{"compound": "wurtzite AlN alloyed with Y at 33.3% of the cation sites", "system": "(0001) film, +2% biaxial strain, one Al₃₂Y₁₆N₄₈ SQS, single-domain", "method": "r2SCAN+rVV10", "remark": "this method missed its lab check", "piezoelectric constant d33,f of a clamped film (along its normal) [pm/V]": 11.38}
{"compound": "polar orthorhombic (Pca21) HfO₂ with Gd on 12.5% of the cation sites and compensating vacancies on 3.12% of the O sites", "system": "(001) film, +2% biaxial strain, Hf₂₈Gd₄O₆₂ SQS cell, single domain, axis 1 = long axis, axis 3 ∥ P (fluorite reference)", "method": "r2SCAN+rVV10", "remark": "not checked against measurements", "piezoelectric constant d33,f of a clamped film (along its normal) [pm/V]": -9.23}
{"compound": "P6_3mc AlN", "system": "(0001) film, -2% biaxial strain, single-domain", "method": "r2SCAN+rVV10", "remark": "not checked against measurements", "piezoelectric constant d33,f of a clamped film (along its normal) [pm/V]": 2.65}
{"compound": "polar orthorhombic (Pca21) ZrO₂ with Mg on 3.12% of the cation sites and compensating vacancies on 1.56% of the O sites", "system": "(001) film, -1% biaxial strain, Zr₃₁MgO₆₃ SQS cell, single domain, axis 1 = long axis, axis 3 ∥ P (fluorite reference)", "method": "r2SCAN+rVV10", "remark": "not checked against measurements", "piezoelectric constant d33,f of a clamped film (along its normal) [pm/V]": -2.87}